When IrNi₅Fe₂ (Pbam) is calculated with DFT-r2SCAN, the site moments (Fe) is 3.20 μB and the site moments (Ir) is 0.61 μB.